Computed values

At the a learned potential, quasi-harmonic to first order, on a structure that the potential relaxed and DFT didn't level, hexagonal Hf4Al3 (P6/mmm, no. 191) shows an orientationally averaged coefficient of linear thermal expansion α at room temperature from a machine-learned interatomic potential of 8.3 ppm/°C, an average linear CTE (300–1000 K, MLIP) of 8.7 ppm/°C, a Grüneisen parameter γ at room temperature (MLIP) of 1.49, an αV KT (300 K, ML potential) of 3.00 MPa/K, a linear thermal expansion coefficient along the a axis at room temperature from a machine-learning potential of 7.3 ppm/°C and a b-axis CTE at room temperature (ML potential) of 7.3 ppm/°C.
According to a learned potential, quasi-harmonic to first order, on a structure that the potential relaxed and DFT didn't, orthorhombic PrNi (Cmcm, no. 63) has an orientationally averaged coefficient of linear thermal expansion α at room temperature from a machine-learned interatomic potential of 12.1 ppm/°C, a Grüneisen parameter γ at room temperature (MLIP) of 1.32, an αV KT (300 K, ML potential) of 2.50 MPa/K, a linear thermal expansion coefficient along the a axis at room temperature from a machine-learning potential of 14.0 ppm/°C, a b-axis CTE at room temperature (ML potential) of 23.9 ppm/°C and a thermal expansion coefficient along the c axis at room temperature from a machine-learned potential of -1.6 ppm/°C.